Computed values

Sr2PtZnN (P4/mmm) by MACE-MPA-0 (machine-learned potential) (remark: without LO-TO splitting) => highest Γ-point phonon frequency 638 1/cm
InGa3Al3As7 (R3m) by GFN1-xTB (tight binding) => average volume per atom 23.2 Å^3/atom
LaNiPtGa (R3m) by SevenNet-0 (machine-learned potential) => lowest optical-branch frequency at the BZ center (negative for an imaginary mode) 67.39 1/cm
RuPtZnAl (F-43m) by DFT (r2SCAN) => electrical resistivity at 300 K 3.5 μΩ cm
CuSi2P3 (Imm2) by PET-OMAD-S (machine-learned potential) => compression modulus 101 GPa
SeO2 (selenious anhydride) (Pmc2_1) by r2SCAN+D3(BJ) => calculated band gap Eg 4.16 eV
hcp aluminium, -1.6% [0001] uniaxial strain by HISS (remark: doubtful: the k-mesh, or the interpolation on it, may be too coarse) => D(E) averaged from about 0.2 eV below to about 0.2 eV above EF 0.347 states/eV per atom
Ti3WZn2 (P4/mmm) by DFT (r2SCAN) => ΔEf -0.18 eV atom⁻¹